First-principles data

* Cd5F5LiO3 (#160): DFT-PBEsol unit-cell edge length a 6.705 angstrom, c lattice constant 16.11 angstrom
* C3Si7 (#8): GFN1-xTB (tight binding) (remark: doubtful: it relaxed to a cell whose proportions differ from the given one's by over 8%) D(E) averaged from about 0.4 eV below to about 0.4 eV above EF 0.135 states/eV per atom